Computed values

optB88-vdW//r2SCAN+rVV10 predicts that the reaction [C11H19O2]* + HfCl4 → Cl* + [C11H19O2]HfCl3* at a full inhibitor layer of 2,2,6,6-tetramethyl-3,5-heptanedione (enol) (bound by Hthd + OH* → C11H19O2* + H2O; 1.7 per nm²) on a-HfO2 with a surface OH coverage of 6.7 per nm² (1.19 nm² cell) (remark: not checked against measurements; an unconfirmed saddle; one patch of a glass that a learned potential made) has a saddle-point energy relative to the isolated reactants of -0.13 eV and an E_TS − E_IS, with the adsorbed state as initial state (IS) of 0.46 eV. r2SCAN-D4//PBE0-D3(BJ) gives the gas-phase reaction Ga(CF3)Cl2 → Ga(CF3)Cl + Cl (remark: not checked against measurements) a ΔH_diss(298 K) of the bond of 404.3 kJ/mol. DFT (r2SCAN) predicts that a Ga atom (bonded to 4 O at 1.82 to 1.89 Å) (the higher in coupling of 2 such) in InGaZnO4 in a low-density amorphous state at 5.53 g/cm³ (defect-free, quenched sample 6) (remark: such values missed their lab check; a learned potential made the glass) has a ⁷¹Ga quadrupole coupling C_Q (eQV_zz/h) of 14.0 MHz and an asymmetry parameter η of the electric field gradient tensor of 0.49. ωB97M-V//r2SCAN+rVV10 gives tBuCOOH adsorbed on hydroxylated anatase TiO2(001), with 4.7 terminal OH per nm² (coverage 0.78 per nm², intact) (remark: not checked against measurements; the real surface's reconstruction is left out) an adsorbate binding energy E_b (more negative = stronger binding) of -0.97 eV. HSE06 on r2SCAN geometries predicts that an In atom (neighbours O at 2.03, 2.12, 2.15, 2.16 and 2.47 Å; nearest metal Ga at 3.10 Å; 2.49 Å from the defect) at an O vacancy (charge +1; the missing O was bonded to 3 In and 1 Zn; nearest metals In at 1.4 Å, In at 2.5 Å, In at 2.6 Å, Zn at 2.6 Å and Zn at 3.6 Å) in amorphous indium gallium zinc oxide with an atomic ratio of In:Ga:Zn = 2:1:1 (remark: a learned potential made the glass; it may ionize in a larger cell; this form is never the stable one in HSE06) has a local s spin magnetization inside the PAW sphere of 0.017 electrons, a p-projected spin density integrated over the atomic PAW sphere of 0.005 electrons and a l = 2 spin population in the atom's PAW augmentation sphere of 0.002 electrons. ωB97X-D3(BJ) gives the gas-phase reaction Mo(cyclo[CH2CHCHCHCHCHCH])(CO)2 + C6H5OH → MoH(cyclo[CH2CHCHCHCHCHCH])(OC6H5)(CO)2 (second reactant: a molecular model of a phenolic hydroxyl; surface modeled: an oxidised carbon mask, or a resist) (remark: a species has a lower, rearranged form) a q_Hirshfeld(Mo) in the product of 0.42 e. r2SCAN+rVV10 on r2SCAN geometries predicts that an extra In atom in amorphous SiO2 of ordinary density, built by bond switching (Fermi level at mid-gap) (remark: not checked against measurements; the glass is a bond-switching model) has a charge state with the lowest formation energy of 1 e. scalar-relativistic r2SCAN gives an isolated neutral In–Hf atom pair (lowest electronic state found) an excitation energy from the lowest to the next electron configuration found at 2.6 Å of 0.09 eV. rev-vdW-DF2 predicts that N atom adsorbed on the Ir(111) surface (remark: this method missed its lab check) has an energy of formation from NH3(g) and H2(g) of 0.49 eV. RPBE//rev-vdW-DF2 predicts that the reaction CH3OH* → CH2OH* + H* on Co(0001) has an activation energy from the adsorbed reactant of 1.14 eV and a transition-state energy relative to the gas-phase reactant of 1.14 eV. HSE06 on r2SCAN geometries predicts that an H atom (of a hydroxyl; nearest O at 1.000 and 1.61 Å; its O has In at 2.13 Å (which has 6 O), In at 2.19 Å (5 O), In at 2.30 Å (6 O)) at interstitial H (charge +1; as a hydroxyl; nearest metals Ga at 2.5 Å, In at 2.6 Å, In at 2.6 Å, In at 2.9 Å and In at 2.9 Å) in amorphous oxide of In and Ga in the atomic ratio 1:2 (remark: such values missed their lab check, which had only other elements; a learned potential made the glass; includes a lasting rearrangement of the glass) has a C_Q(²H) of 0.193 MHz and an asymmetry parameter η of the electric field gradient tensor of 0.10. DFT (r2SCAN) gives TiN in Fm-3m (in biaxial tension in (110), equal strains in the plane, free along its normal) (remark: run without spin, though a magnetic state lies lower at the highest stress) a stiffness of the softest long-wavelength acoustic mode at 8% biaxial strain of 86.7 GPa. rev-vdW-DF2 with HSE06 band edges gives interstitial Si in wurtzite InN in P63mc (with the pure elements as reservoirs) (remark: an unsure finite-size correction; a lower state may be missing; not checked against measurements) a defect formation energy at mid-gap of -0.86 eV and an equilibrium charge state for a mid-gap Fermi level of 4 e. r2SCAN+rVV10 predicts that polar orthorhombic (Pca21) Hf0.5Zr0.5O2 with B on 12.5% of the cation sites and compensating vacancies on 3.12% of the O sites (stress-free, one quasi-random Hf14Zr14B4O62 cell, single domain, axis 1 the long one and 3 along the polarization as counted from fluorite) (remark: not checked against measurements) has an elastic stiffness coefficient c11 (Voigt notation) of 306 GPa, an elastic stiffness coefficient c22 (Voigt notation) of 306 GPa, an elastic stiffness coefficient c33 (Voigt notation) of 350 GPa, an elastic stiffness coefficient c23 (Voigt notation) of 102 GPa, an elastic stiffness coefficient c13 (Voigt notation) of 100 GPa and an elastic stiffness coefficient c12 (Voigt notation) of 102 GPa. rev-vdW-DF2//r2SCAN+rVV10 gives the reaction Mg* + TMEDA(g) → Mg(TMEDA)* (TMEDA = tetramethylethylenediamine) at a top Mg atom (originally bonded to 5 F) on MgF2(110) surface (1.58 nm² cell) (remark: not checked against measurements) a ΔE of ligand uptake of -1.88 eV. ωB97X-D3(BJ) predicts that gaseous B(SH) (name: (sulfanyl)boron) has a harmonic wavenumber of normal mode 1 of 3 in order of increasing frequency of 580 cm-1, a harmonic wavenumber of normal mode 2 of 3 in order of increasing frequency of 809 cm-1 and a harmonic wavenumber of normal mode 3 of 3 in order of increasing frequency of 2699 cm-1. r2SCAN+rVV10 gives the reaction O-TaCl4* + H2O → O-TaCl3(OH)* + HCl (co-reactant's ligand exchange; following O-H* + TaCl5 → O-TaCl4* + HCl; the grafted Ta is bonded to one O and one OH of the surface) on α-cristobalite SiO2(101) with 4.9 single silanols per nm² (1.63 nm² cell) a zero-point vibrational energy (ZPVE) correction to the barrier height, measured from the adsorbed state of -0.14 eV, a ΔZPE of the transition state relative to the separated reactants of -0.03 eV, a ΔZPE_ads before reaction of 0.11 eV and a zero-point energy correction to the reaction energy from the separated reactants to the separated products of -0.09 eV. r2SCAN-D4//ωB97X-D3(BJ) predicts that the ligand-exchange pathway from NbI5 + AlCl3 to NbClI4 + AlCl2I in the gas phase (remark: not checked against measurements) has a heat of reaction ΔH at 298 K of 0.2 kJ/mol. scalar-relativistic r2SCAN predicts that an isolated pair of neutral S and Ba atoms (lowest electronic state found, spin-unrestricted) has a N_α − N_β at R = 0.7 Å of 2, a N_α − N_β at R = 0.8 Å of 2, a N_α − N_β at R = 0.9 Å of 2, a N_α − N_β at R = 1 Å of 2, a N_α − N_β at R = 1.1 Å of 2 and a N_α − N_β at R = 1.2 Å of 2. LAK predicts that Si_Hf in a stack of (010)-oriented m-HfO2 between (110)-oriented Mo electrodes (2.9 Å from the electrode's outer plane at interface 1, at a site bonded to 1 Mo + 5 O, 9.4×10¹³ per cm²) (remark: one site in one model; includes another atom's leaving its site) has a number of electrons donated to the metal gate by the defect, Bader partitioning of -0.89 and a q_B(Si), the net Bader charge of 1.95 e. CCSD(T)//ωB97X-D3(BJ) gives gaseous BMe(NMe2) (name: (dimethylamido)(methyl)boron) (remark: not checked against measurements; more diffuse functions might bind the anion more; the ion is at best metastable) an electron affinity (adiabatic) of 0.00 eV and a vertical detachment energy (VDE) of the anion of 0.17 eV. rev-vdW-DF2 predicts that Al-terminated Al3Ta(110) with one Ta atom 4.0 Å below the surface replaced by Mo has a height h of Mo above the top atoms of the bare surface of -3.99 angstrom, an off-center displacement of Mo of 0.02 angstrom, a closest molybdenum–aluminum contact distance of 2.68 angstrom, a q_Bader(Mo) of -1.45 e and a largest atomic displacement in the host lattice of 0.03 angstrom. ωB97M-V//ωB97X-D3(BJ) predicts that gaseous PdF4 (name: palladium tetrafluoride) has a 2S+1 (ground state) of 3. RPBE + a wind-force scattering model predicts that the hop of a single Mg impurity into an adjacent Ag vacancy in Ag in Fm-3m (2.9 Å jump with fractional vector 0, 0.5, 0.5) (remark: the same calculation in r2SCAN missed its lab check) has a wind effective valence times resistivity, K, with the current parallel to the atomic jump (negative sign for a wind force along the electron flow) of -60 μΩ·cm.